Simulation summary

1. BaSrCl4 (barium strontium chloride) (space group R-3m, #166), (11-20) facet, 10.0 Å thick: rMS-RPBEl ionization potential (IP) 6.23 eV
2. VTaC2 (space group P3), Nb substituting for Ta (site 3 of 3), 1 in 9: GGA-PBEsol DOS within ~0.4 eV of E_F 0.503 states/eV per atom
3. Ag2SnGeTe4 (space group Fmm2), neutral H interstitial, 32-atom cell, from the pure elements: r2SCAN+SOC (remark: doubtful: it includes the strain energy of another functional's geometry) formation energy 0.81 eV
4. Rb2MgFeH6 (rubidium magnesium iron hydride) (space group P-3m1, #164), (11-20) facet, 11.9 Å thick: GGA-PBEsol ionization potential (IP) 2.41 eV